* amorphous SiO2 with 4.1 OH per nm², C atom (in C5H9N2, which has no bond to the surface; bonded to H and 2 N) of reacted 1,3-dimethylimidazol-2-ylidene (turned into C5H9N2 (with H from the slab, with no bond to the surface)), coverage 0.69 per nm²: r²SCAN+rVV10 (remark: one small patch, and a learned potential made the glass; the surface is metastable, as it has a lower form; other products may be lower) r(C-H) 1.08 Å, r(C-N) 1.33 Å, height above the topmost non-hydrogen atom of the adsorbate-free surface -0.4 Å
* hydroxylated monoclinic HfO2(-111), with 2.3 terminal OH and 2.3 bridging OH per nm², C atom (in C5H13O2Si; bonded to 2 H and 2 C) of the adsorbed product of the step O-H* + Si(nPr)(OMe)3 → O-Si(nPr)(OMe)2* + MeOH, coverage 0.76 per nm²: r²SCAN+rVV10 (remark: the product may have lower forms) r(C-H) 1.09 Å, d_min(C–C) 1.52 Å, largest bonded C–C distance 1.53 Å, height above the topmost non-hydrogen atom of the adsorbate-free surface 2.8 Å
* clean Ru(0001), C atom (bonded to 3 H and C) of intact adsorbed EtSH, adsorbate coverage of 0.99 per nm²: r²SCAN+rVV10 (remark: at best metastable, as a reacted form is lower) r(C-H) 1.09 Å, bond distance R(C–C) 1.51 Å, height above the topmost non-hydrogen atom of the adsorbate-free surface 3.8 Å